First-principles data

compound; space group; system; functional; remark; result
rhombohedral ScZnInO4; R3m, no. 160; -2.4% uniaxial strain parallel to [11-20]; SevenNet-l3i5+D3(BJ) (machine-learned potential); -; "E_strain 3.162 meV atom⁻¹; uniaxial stress (+ tensile, − compressive) -3.309 GPa"
orthorhombic tridymite (silica); C222_1, no. 20; +2% uniaxial strain parallel to [001]; Tersoff (force field); -; "E_strain 0.894 meV atom⁻¹; uniaxial stress (+ tensile, − compressive) 0.810 GPa"
trigonal Cd2SeTe; P3m1, no. 156; +3% equibiaxial strain in (0001); PET-MAD-S 1.6 (machine-learned potential); -; "E_strain 12.04 meV atom⁻¹; mean in-plane stress σ_∥ (positive = tensile) 1.948 GPa"
In4Al3P3As4; R3m; -0.5% biaxial strain in the (0001) plane; GFN1-xTB (tight binding); -; "E_strain 0.412 meV atom⁻¹; mean in-plane stress σ_∥ (positive = tensile) -0.505 GPa"
tetragonal cupric oxide; P4_2/mmc, no. 131; +2% equibiaxial strain in (001); MACE-MPA-0 (machine-learned potential); -; "E_strain 4.768 meV atom⁻¹; mean in-plane stress σ_∥ (positive = tensile) 3.387 GPa"
monoclinic MnFe2Co; P2/m, no. 10; -1% equibiaxial strain in (001); PET-OMat-S (machine-learned potential); -; "E_strain 1.941 meV atom⁻¹; mean in-plane stress σ_∥ (positive = tensile) -2.863 GPa"
Ge2SiN4; Cc; +1.2% shear strain between [100] and [010]; DFT (PBE); -; "E_strain 0.796 meV atom⁻¹; shear stress 1.935 GPa"
InGaS2; -; 2D form, uniaxial strain ε_xx = -0.5%, x ∥ shortest lattice vector; DFT (PBE); -; "E_strain 0.197 meV atom⁻¹; uniaxial stress (tension positive) -0.329 N/m"
CsCu2Cl3; Cmcm; +3% biaxial strain in the (001) plane; SevenNet-l3i5 (machine-learned potential); -; "E_strain 2.152 meV atom⁻¹; mean in-plane stress σ_∥ (positive = tensile) 0.421 GPa"
SnSi2Ge3; I-4m2; +3.6% shear strain between [100] and [001]; r2SCAN meta-GGA; doubtful: it includes the strain energy of another functional's geometry; E_strain 5.847 meV atom⁻¹
α-quartz germanium dioxide; P3_221, no. 154; +1.2% equibiaxial strain in (0001); DFT (PBE); -; "E_strain 0.629 meV atom⁻¹; mean in-plane stress σ_∥ (positive = tensile) 0.783 GPa"
monoclinic Ge4SSe3; Pm, no. 6; +3.6% uniaxial strain parallel to [100]; r2SCAN meta-GGA; doubtful: it includes the strain energy of another functional's geometry; E_strain -1.653 meV atom⁻¹
Co2Ni3Cu2; R3m; -2% biaxial strain in the (0001) plane; MACE-MPA-0 (machine-learned potential); -; "E_strain 12.48 meV atom⁻¹; mean in-plane stress σ_∥ (positive = tensile) -9.427 GPa"
hexagonal Cs4SnPI3; P-6m2, no. 187; +1.5% uniaxial strain parallel to [0001]; PBE+D3; doubtful; E_strain 1.760 meV atom⁻¹
tetragonal Cd7Si; P4/mmm, no. 123; +1% uniaxial strain parallel to [001]; PET-MAD-S 1.6 (machine-learned potential); -; "E_strain 0.335 meV atom⁻¹; uniaxial stress (+ tensile, − compressive) 0.509 GPa"
orthorhombic zirconium titanate; Cmmm, no. 65; +2% equibiaxial strain in (001); rigid-ion Morse (force field); -; "E_strain 12.91 meV atom⁻¹; mean in-plane stress σ_∥ (positive = tensile) 8.667 GPa"
3C-SiC; F-43m; +1.5% biaxial strain in the (001) plane; PET-OMat-S (machine-learned potential); -; "E_strain 6.013 meV atom⁻¹; mean in-plane stress σ_∥ (positive = tensile) 6.003 GPa"
rhombohedral SnGeSe2; R-3m, no. 166; +0.75% uniaxial strain parallel to [1-100]; PET-OMAD-S (machine-learned potential); -; "E_strain 0.241 meV atom⁻¹; uniaxial stress (+ tensile, − compressive) 0.400 GPa"
tetradymite-type Sb2SeTe2; -; +0.75% equibiaxial strain in (0001); PBE+D3(BJ); -; "E_strain 0.781 meV atom⁻¹; mean in-plane stress σ_∥ (positive = tensile) 0.570 GPa"
TiSiC2; P63mc; +1.5% biaxial strain in the (0001) plane; PET-MAD-S 1.6 (machine-learned potential); -; "E_strain 6.282 meV atom⁻¹; mean in-plane stress σ_∥ (positive = tensile) 5.620 GPa"
TaWMo2P4; Amm2; -1% biaxial strain in the (001) plane; PET-OMat-S (machine-learned potential); -; "E_strain 4.102 meV atom⁻¹; mean in-plane stress σ_∥ (positive = tensile) -4.545 GPa"
cubic PtNiSi; F-43m, no. 216; +1.5% equibiaxial strain in (110); SevenNet-0 (machine-learned potential); -; "E_strain 2.523 meV atom⁻¹; mean in-plane stress σ_∥ (positive = tensile) 1.782 GPa"
Hf4CN3; Pm-3m; +0.5% biaxial strain in the (001) plane; PET-MAD-S 1.6 (machine-learned potential); -; "E_strain 1.106 meV atom⁻¹; mean in-plane stress σ_∥ (positive = tensile) 2.942 GPa"
gray tin (tin); -; +3% uniaxial strain parallel to [111]; GFN1-xTB (tight binding); -; "E_strain 7.092 meV atom⁻¹; uniaxial stress (+ tensile, − compressive) 2.202 GPa"
cristobalite-type boron phosphate; I-4, no. 82; +1% [100] uniaxial strain, lateral dimensions fixed; DFT (PBE); -; "E_strain 0.300 meV atom⁻¹; uniaxial stress (+ tensile, − compressive) 1.485 GPa"
orthorhombic BaSrZr2O6; Pmm2, no. 25; -0.75% equibiaxial strain in (001); rigid-ion Morse (force field); doubtful; "E_strain 2.279 meV atom⁻¹; mean in-plane stress σ_∥ (positive = tensile) -3.413 GPa"
trigonal InGa2N3; P3m1, no. 156; +2.4% [1-100] uniaxial strain, lateral dimensions fixed; MACE-MPA-0 (machine-learned potential); -; "E_strain 5.340 meV atom⁻¹; uniaxial stress (+ tensile, − compressive) 5.311 GPa"
monoclinic Ga2AlBP4; Pm, no. 6; under biaxial strain of -4.5% in the (001) plane, other dimensions fixed; GFN1-xTB (tight binding); -; "E_strain 54.57 meV atom⁻¹; mean in-plane stress σ_∥ (positive = tensile) -11.02 GPa"
hexagonal SiSn; P6_3mc, no. 186; +2% [1-100] uniaxial strain, lateral dimensions fixed; DFT (PBE); -; "E_strain 3.694 meV atom⁻¹; uniaxial stress (+ tensile, − compressive) 2.009 GPa"
monoclinic Ti5MoIr6; Pm, no. 6; -0.75% equibiaxial strain in (010); PET-OMAD-S (machine-learned potential); -; "E_strain 1.788 meV atom⁻¹; mean in-plane stress σ_∥ (positive = tensile) -2.669 GPa"
tetragonal BaPbHf2O6; P4/mmm, no. 123; +1.5% equibiaxial strain in (110); DFT (PBEsol); -; "E_strain 6.093 meV atom⁻¹; mean in-plane stress σ_∥ (positive = tensile) 4.741 GPa"
rhombohedral HfZr2Nb2N5; R3m, no. 160; -1.6% equibiaxial strain in (0001); r2SCAN meta-GGA; doubtful; E_strain 8.204 meV atom⁻¹